When Ca<sub>2</sub>CdSb<sub>2</sub> (Pnma) is calculated with AMSET without the carriers' screening of phonons (r²SCAN's bands fitted to HSE06's, with spin-orbit coupling), the mobility of holes at 900 K by AMSET is 23 cm²/(V s), the peak power factor with holes at 900 K by AMSET is 5.8 μW/(cm K²), the Seebeck coefficient with 10¹⁹ holes per cm³ at 900 K by AMSET is 260 μV/K, the peak figure of merit with holes at 900 K for an assumed lattice is 0.38, the mobility of holes at 900 K by AMSET along the second-best axis is 20 cm²/(V s) and the rate at which polar phonons scatter holes in the pure crystal at 900 K is 204.2 per ps.
We ran AMSET without the carriers' screening of phonons (r²SCAN's bands fitted to HSE06's, with spin-orbit coupling) on AgZn<sub>3</sub>InS<sub>5</sub> (P1) and found that its mobility of holes at 900 K by AMSET is 2 cm²/(V s), its peak power factor with holes at 900 K by AMSET is 5.0 μW/(cm K²), its Seebeck coefficient with 10¹⁹ holes per cm³ at 900 K by AMSET is 516 μV/K, its peak figure of merit with holes at 900 K for an assumed lattice is 0.39, its mobility of holes at 900 K by AMSET along the second-best axis is 2 cm²/(V s) and its rate at which polar phonons scatter holes in the pure crystal at 900 K is 390.4 per ps.
We ran AMSET without the carriers' screening of phonons (r²SCAN's bands fitted to HSE06's, with spin-orbit coupling) on HfGeO<sub>3</sub> (R-3) and found that its mobility of holes at 900 K by AMSET is 4 cm²/(V s), its peak power factor with holes at 900 K by AMSET is 2.3 μW/(cm K²), its Seebeck coefficient with 10¹⁹ holes per cm³ at 900 K by AMSET is 367 μV/K, its peak figure of merit with holes at 900 K for an assumed lattice is 0.18, its mobility of holes at 900 K by AMSET along the second-best axis is 5 cm²/(V s) and its rate at which polar phonons scatter holes in the pure crystal at 900 K is 484.5 per ps.
When chalcopyrite BeSnAs2 (I-42d) is calculated with AMSET without the carriers' screening of phonons (r²SCAN's bands fitted to HSE06's, with spin-orbit coupling), the mobility of holes at 900 K by AMSET is 88 cm²/(V s), the peak power factor with holes at 900 K by AMSET is 55.5 μW/(cm K²), the Seebeck coefficient with 10¹⁹ holes per cm³ at 900 K by AMSET is 410 μV/K, the peak figure of merit with holes at 900 K for an assumed lattice is 1.72, the mobility of holes at 900 K by AMSET along the second-best axis is 92 cm²/(V s) and the rate at which polar phonons scatter holes in the pure crystal at 900 K is 42.0 per ps.
We ran AMSET without the carriers' screening of phonons (r²SCAN's bands fitted to HSE06's, with spin-orbit coupling) on L-Mg<sub>2</sub>NF and found that its mobility of holes at 900 K by AMSET is 1 cm²/(V s), its peak power factor with holes at 900 K by AMSET is 4.0 μW/(cm K²), its Seebeck coefficient with 10¹⁹ holes per cm³ at 900 K by AMSET is 574 μV/K, its peak figure of merit with holes at 900 K for an assumed lattice is 0.33, its mobility of holes at 900 K by AMSET along the second-best axis is 0.0 cm²/(V s) and its rate at which polar phonons scatter holes in the pure crystal at 900 K is 930.5 per ps.
When cesium hexafluorostannate (P-3m1) is calculated with AMSET without the carriers' screening of phonons (r²SCAN's bands fitted to HSE06's, with spin-orbit coupling), the mobility of holes at 900 K by AMSET is 0.0 cm²/(V s), the peak power factor with holes at 900 K by AMSET is 0.1 μW/(cm K²), the Seebeck coefficient with 10¹⁹ holes per cm³ at 900 K by AMSET is 763 μV/K, the peak figure of merit with holes at 900 K for an assumed lattice is 0.00, the mobility of holes at 900 K by AMSET along the second-best axis is 0.0 cm²/(V s) and the rate at which polar phonons scatter holes in the pure crystal at 900 K is 6480.2 per ps.
When CaBeSi<sub>2</sub>As<sub>4</sub> (I-4) is calculated with AMSET without the carriers' screening of phonons (r²SCAN's bands fitted to HSE06's, with spin-orbit coupling), the mobility of holes at 900 K by AMSET is 2 cm²/(V s), the peak power factor with holes at 900 K by AMSET is 15.2 μW/(cm K²), the Seebeck coefficient with 10¹⁹ holes per cm³ at 900 K by AMSET is 640 μV/K, the peak figure of merit with holes at 900 K for an assumed lattice is 0.96, the mobility of holes at 900 K by AMSET along the second-best axis is 2 cm²/(V s) and the rate at which polar phonons scatter holes in the pure crystal at 900 K is 188.5 per ps.
We ran AMSET without the carriers' screening of phonons (r²SCAN's bands fitted to HSE06's, with spin-orbit coupling) on MgHgSeS (P3m1) and found that its mobility of holes at 900 K by AMSET is 3 cm²/(V s), its peak power factor with holes at 900 K by AMSET is 8.9 μW/(cm K²), its Seebeck coefficient with 10¹⁹ holes per cm³ at 900 K by AMSET is 531 μV/K, its peak figure of merit with holes at 900 K for an assumed lattice is 0.53, its mobility of holes at 900 K by AMSET along the second-best axis is 3 cm²/(V s) and its rate at which polar phonons scatter holes in the pure crystal at 900 K is 519.3 per ps.
We ran AMSET without the carriers' screening of phonons (r²SCAN's bands fitted to HSE06's, with spin-orbit coupling) on ordered Mg<sub>0.2</sub>Zn<sub>0.8</sub>Te (P3m1) and found that its mobility of holes at 900 K by AMSET is 11 cm²/(V s), its peak power factor with holes at 900 K by AMSET is 10.1 μW/(cm K²), its Seebeck coefficient with 10¹⁹ holes per cm³ at 900 K by AMSET is 427 μV/K, its peak figure of merit with holes at 900 K for an assumed lattice is 0.59, its mobility of holes at 900 K by AMSET along the second-best axis is 15 cm²/(V s) and its rate at which polar phonons scatter holes in the pure crystal at 900 K is 165.8 per ps.
When Hg<sub>2</sub>Cd<sub>2</sub>ZnTe<sub>5</sub> (I-4m2) is calculated with AMSET without the carriers' screening of phonons (r²SCAN's bands fitted to HSE06's, with spin-orbit coupling), the mobility of holes at 900 K by AMSET is 14 cm²/(V s), the peak power factor with holes at 900 K by AMSET is 11.1 μW/(cm K²), the Seebeck coefficient with 10¹⁹ holes per cm³ at 900 K by AMSET is 398 μV/K, the peak figure of merit with holes at 900 K for an assumed lattice is 0.63, the mobility of holes at 900 K by AMSET along the second-best axis is 17 cm²/(V s) and the rate at which polar phonons scatter holes in the pure crystal at 900 K is 176.4 per ps.
When TiNb3O6 (R-3) is calculated with AMSET without the carriers' screening of phonons (r²SCAN's bands fitted to HSE06's, with spin-orbit coupling), the mobility of holes at 900 K by AMSET is 1 cm²/(V s), the peak power factor with holes at 900 K by AMSET is 3.4 μW/(cm K²), the Seebeck coefficient with 10¹⁹ holes per cm³ at 900 K by AMSET is 536 μV/K, the peak figure of merit with holes at 900 K for an assumed lattice is 0.29, the mobility of holes at 900 K by AMSET along the second-best axis is 2 cm²/(V s) and the rate at which polar phonons scatter holes in the pure crystal at 900 K is 353.4 per ps.
We ran AMSET, without screening, in r²SCAN with spin-orbit coupling on Zn5Se4S (I-4) (temperature: 900, carriers: holes, doping: 19) and found that its mobility of holes at 900 K by AMSET is 7 cm²/(V s), its Seebeck coefficient with 10¹⁹ holes per cm³ at 900 K by AMSET is 488 μV/K and its peak power factor with holes at 900 K by AMSET is 14.8 μW/(cm K²).